First-principles data

When Y2InGe2 [Cmmm] is calculated with r2SCAN, the formation energy is -0.73 eV atom⁻¹.
When ThPtGa3 [I4mm] is calculated with r2SCAN, the formation energy is -0.86 eV atom⁻¹.
We ran r2SCAN on TlAg7Cr8Zr8S32 [Fmm2] and found that its formation energy is -1.17 eV atom⁻¹.
We ran r2SCAN+rVV10 on KPt6TlB2 [P6/mmm] and found that its formation energy is -0.19 eV atom⁻¹.
When Sc3PdCu8 [P3m1] is calculated with r2SCAN, the formation energy is -0.30 eV atom⁻¹.
When ZrGe16Si15S48 [P1] is calculated with r2SCAN+rVV10, the formation energy is -0.57 eV atom⁻¹.
When Pd4SnAs [Pnma] is calculated with r2SCAN, the formation energy is -0.46 eV atom⁻¹.
When Ca26Pb(O2)27 [I4/mmm] is calculated with r2SCAN, the formation energy is -2.02 eV atom⁻¹.
We ran r2SCAN on Hf6RuSb2 [P-62m] and found that its formation energy is -0.55 eV atom⁻¹.
When K3VO4 [I-42m] is calculated with r2SCAN+rVV10, the formation energy is -2.36 eV atom⁻¹.
We ran r2SCAN+rVV10 on Cs4VCl6 [R-3c] and found that its formation energy is -2.20 eV atom⁻¹.
When Ag40InSb7S32 [Cm] is calculated with r2SCANh, the formation energy is -0.21 eV atom⁻¹.
We ran r2SCAN on Sc3MgC4 [Immm] and found that its formation energy is -0.01 eV atom⁻¹.
We ran r2SCAN on Hf4AlAs [I422] and found that its formation energy is -0.68 eV atom⁻¹.
We ran vdW-DF-cx on Ca18Ga17BSe18S27 [P3m1] and found that its formation energy is -1.31 eV atom⁻¹.
We ran r2SCAN on Ta3Ga2 [P4/mbm] (no spin) and found that its formation energy is -0.36 eV atom⁻¹.
When ZrSb [Fm-3m] is calculated with r2SCAN, the formation energy is -0.69 eV atom⁻¹.
We ran r2SCAN on Au32O [Pm-3m] (no spin) and found that its formation energy is 0.05 eV atom⁻¹.
When Dy3InSe2 [P-3m1] is calculated with r2SCAN+rVV10, the formation energy is -1.55 eV atom⁻¹.
When SrCu4Sn2 [I4/mcm] is calculated with PBEsol, the formation energy is -0.24 eV atom⁻¹.
We ran r2SCAN on Ti3NbO8 [P2/m] and found that its formation energy is -3.18 eV atom⁻¹.
When LaAu11Ga [C2/m] is calculated with r2SCAN, the formation energy is -0.28 eV atom⁻¹.
We ran r2SCAN on Mg18Zn8MnO27 [R-3m] and found that its formation energy is -2.50 eV atom⁻¹.
We ran r2SCAN on Hf3NbO [Pm-3m] and found that its formation energy is -1.08 eV atom⁻¹.
We ran r2SCAN+rVV10 on SiBr2Cl2 [P21/c] and found that its formation energy is -1.19 eV atom⁻¹.
We ran r2SCAN on Ca2AuSi3 [Fmmm] and found that its formation energy is -0.69 eV atom⁻¹.
When Ta4Co3 [P6/mmm] is calculated with r2SCAN+rVV10, the formation energy is -0.10 eV atom⁻¹.
We ran r2SCAN+rVV10 on La3GaSe2 [Immm] and found that its formation energy is -1.74 eV atom⁻¹.
When Nb3Te [Pm-3n] is calculated with PBEsol, the formation energy is -0.24 eV atom⁻¹.
We ran r2SCAN+rVV10 on BiOS [I4/mmm] and found that its formation energy is -0.92 eV atom⁻¹.
We ran r2SCANh on AgCuAl2Te4 [I-4] and found that its formation energy is -0.48 eV atom⁻¹.
When Ag2PbGeSe4 [I222] is calculated with r2SCAN+rVV10, the formation energy is -0.32 eV atom⁻¹.